First-principles data

With PBEsol ΔSCF on r²SCAN+rVV10 geometries, we obtain for a surface Pd atom (bonded to 9 Pd, and to O of the adsorbate; level with the adsorbate-free surface's top heavy atom; one of 3 alike) beside reacted H2O2 (split into 2 × OH (on Pd)) on bare Pd(111) (coverage 0.95 per nm²) (remark: other products may be lower) a Pd 3d5/2 binding energy (referenced to the Fermi level, calibrated to one measured line) of 335.26 eV and a Pd 3d5/2 binding energy shift relative to the substrate peak of 0.18 eV.